formula & space group & system & method & remark & result \\
\hline
AlN(10-10) with full NH2 coverage of the surface Al sites and full H coverage of the surface N sites (one per site) & - & reaction N-H* + SiCl4 → N-SiCl3* + HCl (first ligand exchange), 0.93 nm² cell & transition-state theory on r²SCAN+rVV10 & this method missed its lab check on barriers; the products lie above the transition state; the saddle may be that of another motion & log k (base 10, s⁻¹) referenced to the adsorbed state, T = 400 °C 8.8 \\
an O vacancy holding one H in amorphous In-W-Zn oxide (In:W:Zn = 3:1:2) & - & charge -1, with H bonded to In at 1.74 Å, and 2.73 Å from the nearest O & r²SCAN & a learned potential made the glass; this method's wavenumbers just missed their lab check & highest harmonic vibrational frequency of H 1710 cm-1; net Bader charge of H -0.39 e \\
amorphous oxide of In and Ga in the atomic ratio 1:5 & - & O atom (bonded to 1 In and 2 Ga; 3.01 Å from the defect) at an O vacancy (charge 0; the missing O was bonded to 1 In and 2 Ga; nearest metals Ga at 1.5 Å, Ga at 1.7 Å, In at 2.2 Å, Ga at 3.5 Å and Ga at 3.6 Å) & HSE06 on r²SCAN geometries & such values missed their lab check; a learned potential made the glass & ¹⁷O quadrupolar coupling constant C_Q 4.15 MHz \\
Ta4N3 & I4/mmm, #139 & iron interstitial, vacancy-ordered rock-salt structure & optB86b-vdW on r²SCAN geometries & not checked against measurements & Fe defect formation energy (reference: elemental bulk Fe) 3.34 eV \\
V_O–2H complex near the interface of SiO2 on the polar Al0.25Ga0.75N faces & - & 1.0 Å into the amorphous SiO2 from interface 1, the metal face, (0001), of Al0.25Ga0.75N against SiO2 & HSE06 & one site in one model; shallow levels aren't counted; the passivant doesn't stay bonded at the defect; includes a wider rearrangement of the stack & stable charge state q at EF = EV (Al0.25Ga0.75N) 4 e; q(EF = E_CBM), Al0.25Ga0.75N 0.00 e \\
clean InAs(110) surface & - & etch step *In + *AsH2 + HF(g) → *In-F + AsH3(g) (HF turning AsH2 into AsH3; once the site has reacted with 2 HF), 1.57 nm² cell & rev-vdW-DF2//r²SCAN+rVV10 & not checked against measurements; a higher saddle may lie on the way; the saddle covers only a later part of the step & ΔE‡ relative to the adsorbed reactants 0.29 eV; energy of the transition state with respect to the infinitely separated reactants -0.30 eV; overall barrier height (greatest energy of any state above any preceding one, desorption steps included) 1.05 eV \\
amorphous oxide of In and Zn in the atomic ratio 1:5 & - & Zn atom (bonded to 4 O; 3.69 Å from the defect) (the higher in coupling of 2 such) at an O vacancy holding one H (charge -1; as H on metal; the missing O was bonded to 2 In and 2 Zn; nearest metals Zn at 1.8 Å, Zn at 2.0 Å, In at 2.3 Å, In at 2.7 Å and Zn at 3.4 Å) & HSE06 on r²SCAN geometries & such values missed their lab check; a learned potential made the glass; it may ionize in a larger cell; metals trap two of the electrons, and in HSE06 such forms are almost never as stable as charge +1 & zinc-67 quadrupolar coupling C_Q 24.7 MHz \\
gas-phase reaction TaF3I2 + HI → TaF2I3 + HF & - & - & CCSD(T)//ωB97X-D3(BJ) & the same calculation in ωB97M-V missed its lab check on activation energies; its basis overbinds saddles with such heavy atoms, so the barrier is probably too low & 298 K activation enthalpy for the singlet channel measured from the separated-reactant asymptote 32.1 kJ mol⁻¹ \\